DFT results

Ta2VRh (P4/mmm) by GGA-PBEsol => elastic stiffness c13 182.9 GPa, elastic stiffness c33 342.0 GPa, elastic stiffness c44 79.76 GPa, Poisson's ratio (Hill) 0.369, polycrystalline P-wave velocity 4.823 km s⁻¹, polycrystalline shear wave velocity 2.200 km s⁻¹
CuRbS (#194) by HSE => elastic stiffness c13 15.10 GPa, elastic stiffness c33 62.23 GPa, elastic stiffness c44 18.37 GPa, Poisson's ratio (Hill) 0.239, polycrystalline P-wave velocity 4.230 km s⁻¹, polycrystalline shear wave velocity 2.478 km s⁻¹
GaAuV (#189) by GGA-PBEsol (remark: not the ground state) => elastic stiffness c13 103.2 GPa, elastic stiffness c33 168.9 GPa, elastic stiffness c44 58.37 GPa, max. atomic spin moment ms 1.423 μB, Poisson's ratio (Hill) 0.360, polycrystalline P-wave velocity 4.187 km s⁻¹
Sc2O2Se (#164) by GGA-PBEsol => elastic stiffness c13 89.13 GPa, elastic stiffness c33 239.3 GPa, elastic stiffness c44 90.27 GPa, Poisson's ratio (Hill) 0.269, polycrystalline P-wave velocity 7.063 km s⁻¹, polycrystalline shear wave velocity 3.970 km s⁻¹
VMgN2 (#166) by GGA-PBEsol => elastic stiffness c13 117.3 GPa, elastic stiffness c33 468.9 GPa, elastic stiffness c44 151.9 GPa, Poisson's ratio (Hill) 0.209, polycrystalline P-wave velocity 9.887 km s⁻¹, polycrystalline shear wave velocity 5.994 km s⁻¹
CuAl3P2Se2 (P-4m2) by DFT-LDA => elastic stiffness c13 68.04 GPa, elastic stiffness c33 116.4 GPa, elastic stiffness c44 48.17 GPa, Poisson's ratio (Hill) 0.308, polycrystalline P-wave velocity 6.035 km s⁻¹, polycrystalline shear wave velocity 3.178 km s⁻¹
InAuAt4 (#82) by GGA-PBEsol => elastic stiffness c13 8.70 GPa, elastic stiffness c33 16.70 GPa, elastic stiffness c44 8.16 GPa, Poisson's ratio (Hill) 0.268, polycrystalline P-wave velocity 1.509 km s⁻¹, polycrystalline shear wave velocity 0.850 km s⁻¹
Ag2Hf (#191) by HSE => elastic stiffness c13 59.63 GPa, elastic stiffness c33 189.6 GPa, elastic stiffness c44 28.03 GPa, Poisson's ratio (Hill) 0.328, polycrystalline P-wave velocity 3.800 km s⁻¹, polycrystalline shear wave velocity 1.921 km s⁻¹
GaMoNbSc (#99) by GGA-PBEsol => elastic stiffness c13 88.56 GPa, elastic stiffness c33 176.6 GPa, elastic stiffness c44 51.58 GPa, Poisson's ratio (Hill) 0.319, polycrystalline P-wave velocity 5.280 km s⁻¹, polycrystalline shear wave velocity 2.723 km s⁻¹
AuAg2Nb (#139) by r²SCAN => elastic stiffness c13 146.7 GPa, elastic stiffness c33 162.0 GPa, elastic stiffness c44 86.72 GPa, Poisson's ratio (Hill) 0.374, polycrystalline P-wave velocity 4.165 km s⁻¹, polycrystalline shear wave velocity 1.867 km s⁻¹
Sc2NiAl (P4/mmm) by GGA-PBEsol => elastic stiffness c13 82.29 GPa, elastic stiffness c33 102.6 GPa, elastic stiffness c44 63.46 GPa, Poisson's ratio (Hill) 0.303, polycrystalline P-wave velocity 5.975 km s⁻¹, polycrystalline shear wave velocity 3.178 km s⁻¹
SnSrNa2Cl6 (#146) by GGA-PBEsol => elastic stiffness c13 17.73 GPa, elastic stiffness c33 26.28 GPa, elastic stiffness c44 10.22 GPa, Poisson's ratio (Hill) 0.346, polycrystalline P-wave velocity 3.439 km s⁻¹, polycrystalline shear wave velocity 1.667 km s⁻¹
SrPdSb (P-6m2) by HSE => elastic stiffness c13 32.59 GPa, elastic stiffness c33 52.69 GPa, elastic stiffness c44 22.01 GPa, Poisson's ratio (Hill) 0.362, polycrystalline P-wave velocity 3.515 km s⁻¹, polycrystalline shear wave velocity 1.635 km s⁻¹
ScHAt2 (P63/mmc) by rVV10 => elastic stiffness c13 10.16 GPa, elastic stiffness c33 40.24 GPa, elastic stiffness c44 6.02 GPa, Poisson's ratio (Hill) 0.319
VLiN2 (#122) by GGA-PBEsol => elastic stiffness c13 73.33 GPa, elastic stiffness c33 153.8 GPa, elastic stiffness c44 62.71 GPa, Poisson's ratio (Hill) 0.265, polycrystalline P-wave velocity 6.960 km s⁻¹, polycrystalline shear wave velocity 3.935 km s⁻¹
Zn3Cd2S3Se2 (#160) by GGA-PBEsol => elastic stiffness c13 42.87 GPa, elastic stiffness c33 122.7 GPa, elastic stiffness c44 19.90 GPa, Poisson's ratio (Hill) 0.334, polycrystalline P-wave velocity 4.365 km s⁻¹, polycrystalline shear wave velocity 2.180 km s⁻¹